Calculations on migration of the P interstitial in iridium(IV) oxide (P42/mnm, No. 136) (top of the minimum-energy path for diffusion along [001], 4 O and 4 Ir in the coordination shell of P) with DFT-r2SCAN yield a vibrational energy ħω of P in the fixed host (lowest of three modes) of 26 meV, a vibrational energy ħω of P in the fixed host (middle of three modes) of 26 meV and a vibrational energy ħω of P in the fixed host (highest of three modes) of 26 meV.